According to transition-state theory on HSE06-D3(BJ)//r2SCAN+rVV10, the reaction O-[C3H9Si]* + CoCp2 → O-Co(C5H5)* + [C3H9Si]C5H5 (CoCp2 = bis(cyclopentadienyl)cobalt) at a full inhibitor layer of (dimethylamino)trimethylsilane (bound by SiMe3(NMe2) + H* → SiC3H9* + C2H7N; 0.7 per nm²) on SiOCH, modeled as methylated amorphous SiO2 with 2.8 Si-CH3 and 1.4 OH per nm² (1.45 nm² supercell, gas pressure 10 Pa) (remark: not checked against measurements; a higher saddle may lie on the way; from a constrained structure, not a true saddle; one patch of a glass that a learned potential made; the slab may have a lower form; with estimated vibrations) has a log10 of the rate constant from the adsorbed state in s⁻¹ at 250 °C of -18.5. At the transition-state theory on optB88-vdW//r2SCAN+rVV10 level, the reaction [C4H7O2]* + MoCl5 → Cl* + [C4H7O2]MoCl4 at a full inhibitor layer of butanoic acid (bound by nPrCOOH + NH2* → C4H7O2* + NH3; 4.3 per nm²) on amorphous Si3N4 with 4.3 NH2 and 4.3 NH per nm² (1.16 nm² cell, gas at 10 Pa) (remark: not checked against measurements; a structure isn't fully relaxed; from a constrained structure, not a true saddle; its edge-sharing tetrahedra may be unusually reactive; its electronic state is in doubt; one patch of a glass that a learned potential made; other bonds change too; the slab has a lower form; with estimated vibrations) shows a log10 of the rate constant from the adsorbed state in s⁻¹ at 400 °C of -22.1. According to transition-state theory on rev-vdW-DF2//r2SCAN+rVV10, the reaction [C5H7O2]* + Hf(NEtMe)4 → NEtMe* + [C5H7O2]Hf(NEtMe)3* (Hf(NEtMe)4 = tetrakis(ethylmethylamido)hafnium) at a full inhibitor layer of acetylacetone (enol) (bound by Hacac → C5H7O2* + ½ H2; 2.7 per nm²) on bare W(110) (1.48 nm² cell, gas at 10 Pa) (remark: not checked against measurements; from a constrained structure, not a true saddle; with estimated vibrations) has a log10 of the rate constant from the adsorbed state in s⁻¹ at 250 °C of -38.1. At the transition-state theory on HSE06-D3(BJ)//r2SCAN+rVV10 level, the reaction O-H* + PH2(tBu) → O-PH2* + isobutane (PH2(tBu) = (tert-butyl)phosphine) on amorphous Al2O3 with 7.2 OH per 100 Å² of surface (1.11 nm² supercell, gas pressure 10 Pa) (remark: r2SCAN+rVV10 missed its lab check on sticking probabilities; one patch of a glass that a learned potential made; other bonds change too; the slab has a lower form; with estimated vibrations) shows a log10 of the rate constant from the adsorbed state in s⁻¹ at 250 °C of -15.1.